| compound | space group | case | method | remark | first plasmon energy Ep (best-conducting or mean polarisation) [eV] |
|---|---|---|---|---|---|
| IrGa2 | Fm-3m | - | r2SCAN+rVV10, for the best-conducting or the mean polarisation | above a zero of ε1 at 5.56 eV that is too damped to count | 15.79 |
| Nb8Fe | R-3 | wavelength: 633, thickness: 10 | r2SCAN+rVV10, for the best-conducting or the mean polarisation | above a zero of ε1 at 4.18 eV that is too damped to count | 11.57 |
| ordered V5Ge1.5Si1.5 | Fmm2 | wavelength: 800, thickness: 10 | PBEsol, for the best-conducting or the mean polarisation | above a zero of ε1 at 0.16 eV that is too damped to count | 20.07 |
| Ta2C | Pbcn | - | r2SCAN, for the best-conducting or the mean polarisation | above a zero of ε1 at 0.86 eV that is too damped to count | 22.47 |
| Y3MgAl | P4_2nm | wavelength: 555, thickness: 200 | r2SCAN, for the best-conducting or the mean polarisation | above a zero of ε1 at 0.35 eV that is too damped to count | 12.36 |
| Mn3Al2B2 | P2/m | wavelength: 532, thickness: 10 | r2SCAN, for the best-conducting or the mean polarisation | above a zero of ε1 at 2.18 eV that is too damped to count | 20.98 |
| Zr4Ta2C5 | C2/m | - | r2SCAN, for the best-conducting or the mean polarisation | above a zero of ε1 at 1.64 eV that is too damped to count | 20.75 |
| ZrMoN | P4/nmm | wavelength: 555, thickness: 200 | PBEsol, for the best-conducting or the mean polarisation | above a zero of ε1 at 1.11 eV that is too damped to count | 16.62 |
| HgGeSe | Cmme | - | r2SCAN+rVV10, for the best-conducting or the mean polarisation | above a zero of ε1 at 0.93 eV that is too damped to count | 7.26 |
| SmCo2B2 | I4/mmm | - | r2SCAN+rVV10, for the best-conducting or the mean polarisation | above a zero of ε1 at 0.83 eV that is too damped to count | 14.44 |
| Fe5Al6 | I4/mmm | - | r2SCAN, for the best-conducting or the mean polarisation | above a zero of ε1 at 0.91 eV that is too damped to count | 19.58 |
| AgCr2Te4 | Fd-3m | - | r2SCAN, for the best-conducting or the mean polarisation | above a zero of ε1 at 0.68 eV that is too damped to count | 16.42 |
| Ba3Al3Si2 | P6_3/mmc | - | r2SCAN, for the best-conducting or the mean polarisation | above a zero of ε1 at 0.45 eV that is too damped to count | 11.00 |
| Ba2Au7In12 | P-6 | - | r2SCAN, for the best-conducting or the mean polarisation | - | 10.73 |
| YCoSn | Pnma | - | r2SCAN, for the best-conducting or the mean polarisation | above a zero of ε1 at 0.23 eV that is too damped to count | 14.34 |
| LiNi4O5 | I4/m | wavelength: 633, thickness: 10 | r2SCAN+U, for the best-conducting or the mean polarisation | above a zero of ε1 at 0.18 eV that is too damped to count | 2.15 |
| MnRhAs | P-62m | - | r2SCAN, for the best-conducting or the mean polarisation | above a zero of ε1 at 0.32 eV that is too damped to count | 20.70 |
| La3Bi3O11 | Pn-3 | - | r2SCAN, for the best-conducting or the mean polarisation | - | 0.94 |
| Nb5Si3B | P63/mcm | - | r2SCAN, for the best-conducting or the mean polarisation | above a zero of ε1 at 2.48 eV that is too damped to count | 21.49 |
| Nb2CuAl3 | R-3m | - | r2SCAN+rVV10, for the best-conducting or the mean polarisation | above a zero of ε1 at 0.18 eV that is too damped to count | 18.70 |
| La2MgN2 | I4/mmm | - | r2SCAN, for the best-conducting or the mean polarisation | above a zero of ε1 at 2.78 eV that is too damped to count | 9.55 |
| ThSiTe | I4/mmm | - | r2SCAN, for the best-conducting or the mean polarisation | - | 1.17 |
| PtGe2 | Pnnm | wavelength: 633, thickness: 10 | r2SCAN, for the best-conducting or the mean polarisation | above a zero of ε1 at 1.62 eV that is too damped to count | 17.55 |
| Cs2CuCrS4 | Fddd | - | r2SCAN, for the best-conducting or the mean polarisation | - | 0.64 |